With BLYP+D3(BJ), we obtain for Cu2InAlO4 (copper indium aluminum oxide) (P-6m2, No. 187) (+2% strain applied along the [0001] axis) a theoretical smallest direct gap of 0.976 eV. Calculations on rutile hafnium dioxide with GW (G0W0 from PBE) yield a theoretical smallest direct gap of 5.520 eV. In the lab, HfO2 (phase not stated) shows a smallest direct gap of 5.9 eV. Calculations on rutile titania (at a pressure of 4.5 GPa) with GFN1-xTB (tight binding) yield a theoretical smallest direct gap of 1.481 eV. In the lab, TiO2 (rutile, P42/mnm) at ambient pressure shows a smallest direct gap of 3.2 eV. With r2SCAN, we obtain for C2S (P21/c, No. 14) a theoretical smallest direct gap of 5.462 eV. With PBE, we obtain for hexagonal GaInO3 (P63/mmc, No. 194) a theoretical smallest direct gap of 1.440 eV. Experiment gives GaInO3 (β-Ga2O3 type, C2/m) a band gap of 3.3 eV (approximate). With PBEsol0, we obtain for 3C-SiC (F-43m) (+3% biaxial strain in the (110) plane) a theoretical smallest direct gap of 5.961 eV. Experiment gives unstrained SiC (3C, F-43m) a smallest direct gap of 6.0 eV (298 K). With HSE06@PBE, we obtain for rock-salt barium sulphide (Fm-3m, No. 225) (+0.5% equibiaxial strain in (001)) a theoretical smallest direct gap of 3.188 eV. In experiments on unstrained BaS (NaCl structure, Fm-3m), the smallest direct gap is 3.94 eV (2 K, at X). Calculations on LaYTa2O8 (lanthanum yttrium tantalum oxide) (P2, No. 3) (-0.5% strain applied along the [010] axis) with PBE yield a theoretical smallest direct gap of 4.208 eV. With HSE06@PBE, we obtain for tin tetrafluoride (I4/mmm, No. 139) (+1.6% equibiaxial strain in (001)) a theoretical smallest direct gap of 5.656 eV. Calculations on PdFeAs2Se2 (P21, No. 4) (at a pressure of 7.5 GPa) with r2SCAN yield a theoretical smallest direct gap of 0.755 eV. With r2SCAN, we obtain for PbGeO4 (I41md, No. 109) (same cell size and shape as PbSiO4) a theoretical smallest direct gap of 0.631 eV. With PBE, we obtain for ZrHfGe2O8 (I-4m2, No. 119) (same cell size and shape as HfZrSi2O8) a theoretical smallest direct gap of 4.851 eV.